First-principles data

We ran r²SCAN on cubic YPd3S4 (Pm-3n) and found that its Im ε_inter at ħω = 0.5 eV is 23, its Im ε_inter at ħω = 0.75 eV is 7.9, its Im ε_inter at ħω = 1 eV is 2.4, its Im ε_inter at ħω = 1.25 eV is 4.7, its Im ε_inter at ħω = 1.5 eV is 6.0 and its Im ε_inter at ħω = 2 eV is 15.

When cubic CaLaCuGa (F-43m) is calculated with r²SCAN, the Im ε_inter at ħω = 0.5 eV is 23, the Im ε_inter at ħω = 0.75 eV is 30, the Im ε_inter at ħω = 1 eV is 28, the Im ε_inter at ħω = 1.25 eV is 19, the Im ε_inter at ħω = 1.5 eV is 14 and the Im ε_inter at ħω = 2 eV is 21.